Calculated properties

Formula	Space group	Case	Theory	Remark	Result
aluminum–iodine neutral-atom pair in isolation	-	lowest-energy electronic solution found, classical scattering integral over the repulsive part of the pair potential, I impact on Al at rest, energy as E_lab	scalar-relativistic r2SCAN	not checked against measurements	S_n at 570 eV 693 eV Å²; S_n at 1711 eV 1200 eV Å²; S_n at 5703 eV 2030 eV Å²; S_n at 17110 eV 2860 eV Å²
Rh(111) (one adatom)	-	reaction Rh* + 2 HCOOH(g) → Rh(HCOO)2(g) + H2(g) at the added Rh atom (originally bonded to 3 Rh), 1.55 nm² surface cell	RPBE//r2SCAN+rVV10	not checked against measurements; its electronic state is in doubt; r2SCAN+rVV10's magnetism here may be an artefact	energy change of the overall reaction per etched atom 1.48 eV
amorphous Si3N4 with 4.3 NH2 and 4.3 NH per nm²	-	methylsilane adsorbed, 1.16 nm² cell	r2SCAN+rVV10	not checked against measurements; one patch of a glass that a learned potential made; the slab has a lower form	E_ads of the molecule (negative = bound) -0.40 eV
hexagonal La2O3	-	Zr(La)–O(i), charge -1, C3 but nearly C3v symmetry	PBEsol at r2SCAN's lattice	-	O–Zr bond length at the defect 1.935 Å
hydrogen interstitial close to the amorphous HfO2/amorphous In3GaZn2O8 interface	-	d = 7.0 Å from interface 2 into a-In3GaZn2O8, bonding: 1 O (q = +1), 2 In (q = -1), E_F = VBM of a-In3GaZn2O8, reference: molecular H2	HSE06	one site in one model; its depth differs with its charge; not checked against measurements	ΔH_f (q = -1) 3.39 eV
a-SiO2 with Si-CH3 species at an areal density of 4.1 nm⁻²	-	etch step (*O)3Si(CH3) + HF(g) + H2O(g) → (*O)3SiF + CH4(g) + H2O(g) (HF replacing CH3, with H2O as the proton's relay), reacting Si initially has nearest neighbors O at 1.61, 1.64 and 1.66 Å and C at 1.84 Å and loses its bond to the one at 1.84 Å, 1.45 nm² cell	HSE06-D3(BJ)//r2SCAN+rVV10 with a ωB97M-V cluster correction	not checked against measurements; one patch of a glass that a learned potential made; one site of one small amorphous model	E(slab with both reactants co-adsorbed) − E(slab) − ΣE(isolated molecules) -0.88 eV
amorphous InGaZnO4	-	O atom (bonded to 1 In, 2 Ga and 1 Zn; 2.59 Å from the defect) at interstitial H (charge -1; as a hydroxyl; nearest metals Ga at 2.4 Å, Ga at 2.5 Å, Ga at 2.7 Å, In at 2.8 Å and Ga at 2.9 Å)	r²SCAN	not checked against measurements; a learned potential made the glass; it may ionize in a larger cell; metals trap two of the electrons, and in HSE06 such forms are almost never as stable as charge +1; without the cell's charged background, about 0.2 eV higher per unit of positive charge; with the core hole its sign may differ	initial-state O 1s core-level shift (CLS) from the mean O binding energy in the defect-free film -0.12 eV; O 1s binding energy shift in the initial-state approximation, relative to the same atom without the defect -0.02 eV
HCl/NiO(100), clean surface	-	coverage 0.73 per nm², reacted: split into Cl (on Ni) and H (on O), 1 Cl-H bond opened	r2SCAN+rVV10	not checked against measurements; no Hubbard U	reactive chemisorption energy, gas-phase reference (negative = exothermic) -1.26 eV
dissociation step *CoH(PF3)3 → *CoH(PF3)2 + *PF3 on the (100) facet of CoSi terminated by both Co and Si	-	-	optB88-vdW//rev-vdW-DF2	this method puts whole depositions too far uphill	energy change of the surface reaction, each species adsorbed on its own -1.24 eV
Pca2₁ ZrO2 with In on 12.5% and Ta on 12.5% of the cation sites	-	zero stress, single Zr24In4Ta4O64 SQS cell, homogeneous polarization switching with polar and spacer layers interchanged	r²SCAN	the same calculation in r2SCAN+rVV10 missed its lab check; another path to the same state is lower; real films switch at far lower fields	E_c,int from the path's maximum slope, forward direction 11.8 MV/cm; intrinsic E_c from the steepest slope of the path (backward) 7.8 MV/cm
Si(100)-(2×1) with one Cl on each dimer atom and adsorbed CF3COOH	-	coverage 0.85 per nm², reacted: 1 of its O on 1 Si, 1 of its C on 1 Si, inserted into a surface bond, and in the surface 1 Si-Si bond opened	HSE06-D3//r2SCAN+rVV10	not checked against measurements; other products may be lower	reactive chemisorption energy, gas-phase reference (negative = exothermic) -0.28 eV
a-C:H with 36 at.% H (modeled as C96H54)	-	one Ne atom	transition-state theory on r2SCAN on r2SCAN+rVV10 geometries	not checked against measurements; the glass is a bond-switching model; uncertain by an order of magnitude or more; a real film may be far more permeable	log10 of the permeation coefficient in mol/(m·s·Pa) (low-pressure limit, 25 °C, median of 5 cells) -28.9; log10 of the permeation coefficient in mol/(m·s·Pa) (low-pressure limit, 200 °C, median of 5 cells) -23.2; log10 of the permeation coefficient in mol/(m·s·Pa) (low-pressure limit, 400 °C, median of 5 cells) -20.3
wurtzite-structure AlN containing 16.7 at.% zinc and 16.7 at.% zirconium relative to total cations	-	film orientation (0001), +1% biaxial strain, single quasi-random Al32Zn8Zr8N48 supercell, mono-domain	r²SCAN	not checked against measurements	piezoelectric stress constant e33 2.29 C/m²; piezoelectric stress constant e31 -0.58 C/m²; piezoelectric stress constant e15 -0.23 C/m²; effective thin-film piezoelectric coefficient e31,f -1.69 C/m²
bare AlN(10-10)	-	surface Al atom (bonded to 3 N, and to O of the adsorbate; 0.1 Å above the adsorbate-free surface's top heavy atom; one of 2 alike) beside reacted acetylacetone (enol) (split into C5H7O2 (on Al and N) and H (on N)), coverage 1.08 per nm²	PBEsol ΔSCF on r2SCAN+rVV10 geometries	its lab check passed, but had no case like this; its calibration, in a metal, may not carry over; other products may be lower	Al 2p3/2 core-level binding energy (CLBE, from the surface's pre-adsorption vacuum level, aligned to one measured peak) 77.94 eV
MoO2Cl2 adsorbed on Mo(110) with a precoverage of 7.1 NH nm⁻²	-	surface cell area 1.12 nm²	r2SCAN+rVV10//rev-vdW-DF2	the same calculation in rev-vdW-DF2 missed its lab check on clean surfaces; the layer rearranges into a higher form than its reference, and a lower one may exist; an adsorbed state may be short-lived; it may split as it lands; the layer has a lower arrangement that the search missed; the search may have missed a lower arrangement of the layer	adsorption energy, with more negative values meaning stronger binding -4.85 eV; adsorption energy difference from the bare surface (positive if weaker) 0.72 eV
clean TiN(100)	-	reaction [C4H10O3P]* + Ru(dmbd)(CO)3 → [C4H10O3P]Ru(dmbd)(CO)2* + CO (Ru(dmbd)(CO)3 = tricarbonyl(2,3-dimethylbutadiene)ruthenium) at a full inhibitor layer of butylphosphonic acid (bound by BuPO3H2 → PC4H10O3* + ½ H2; 5.6 per nm²), 1.78 nm² periodic slab, gas held at 10 Pa	transition-state theory on optB88-vdW//r2SCAN+rVV10	not checked against measurements; from a constrained structure, not a true saddle; the final products' energy is unknown; with estimated vibrations	log10 of the net rate per site in s⁻¹ at 150 °C, ignoring competing reactions -86.3; log10 of the net rate per site in s⁻¹ at 250 °C, ignoring competing reactions -70.5; log10 of the net rate per site in s⁻¹ at 350 °C, ignoring competing reactions -59.7
TaHF4/Al3Ta(110) (Al-terminated)	-	-	r2SCAN+rVV10//rev-vdW-DF2	the same calculation in rev-vdW-DF2 missed its lab check	energy of formation from Ta(s), HF(g) and H2(g) -6.78 eV
Si2N2O	Cmc21	point defect Vac(N), charge 0, spin 1/2, about C1 symmetry, nucleus: N with 3 Si at 1.71 to 1.72 Å, 4.67 Å from the atom with the most spin	HSE06	a lower, rearranged state exists; the state is in doubt	¹⁴N A-tensor eigenvalue of smallest magnitude 10.2 MHz; ¹⁴N principal hyperfine coupling constant (middle by magnitude) 10.4 MHz; ¹⁴N HFC tensor principal value of greatest magnitude 18.5 MHz; core-polarization contribution to the ¹⁴N isotropic hyperfine coupling constant -2.43 MHz
CH3CHNCH3* → CH3CNCH3* + H* on Cu(111)	-	-	RPBE//rev-vdW-DF2	-	transition-state energy relative to the gas-phase reactant 1.35 eV
short-circuited Ru(0001)/Hf0.5Zr0.5O2(111)/Ru(0001) capacitor with a polar Pca2_1 film	-	6 cation planes thick, ordered alloy, hcp Ru strained to fit the film, abrupt single-domain model, polarization counted from cubic fluorite, polarized from bottom to top, with one O vacancy just above cation plane 4 from the bottom (by its place in the cubic fluorite), on a site that is threefold in the bulk, one per 45 Å², neutral cell	RPBE on r2SCAN+rVV10 geometries	not checked against measurements; an energy is sensitive to spin	uncorrected energy cost of creating a vacancy, taking O2 at 0 K as the reference state 5.60 eV
HI* + O* → OH* + I* on the mixed aluminum–rhodium-terminated (110) surface of RhAl	-	-	rev-vdW-DF2	-	length of the breaking I-H bond in the transition state 1.65 Å; H···O distance in the TS geometry (bond making) 3.36 Å; magnitude of the TS imaginary frequency with the slab atoms held fixed 101 cm-1; net Bader charge of the adsorbate at the transition state -1.37 e; zero-point energy contribution to the forward activation barrier -0.01 eV
single K atom on suspended single-layer 1H-TaS2 with one V_S in the top face	-	adatom arriving from the upper side, at its relaxed position, 47-atom periodic layer	rev-vdW-DF2	-	work function of the face carrying the atom 4.84 eV
monoclinic (P21/c) HfO2 with Er on 12.5% of the cation sites and compensating vacancies on 3.12% of the O sites	-	stress-free, one quasi-random Hf28Er4O62 cell	LDA	-	average low-frequency dielectric constant at constant strain 17.1; smallest principal value of ε_r^S (static) 14.8; second-largest principal static permittivity at constant strain 17.4; largest principal low-frequency dielectric constant, clamped (fixed strain) 19.1
threefold-coordinated C atom on a top-layer Si site (three C neighbors, one dangling bond) near the polar 4H-SiC/SiO2 interface in model 4	-	in the 4H-SiC, 1.1 Å away from interface 1 with SiO2, Si face (0001)	r²SCAN	one site in one model; the same calculation in HSE06 failed its lab check	trap energy E_T − E_V for the +1/0 transition, with E_V of 4H-SiC 1.05 eV